Calculated properties

Within HSE12, the neutral O vacancy (3-fold site) in Ni4ZnO8 (space group #166) (26-atom cell) (remark: not the ground state) is found to have a net μ_spin per cell of 6 μB and a largest on-site spin moment of 1.749 μB.
a HfAgGe2(100) slab (space group #129) (3.8 Å film) was studied in DFT-HSE06 (remark: doubtful: it includes the strain energy of another functional's geometry), where its specific surface energy equals 1.34 J/m².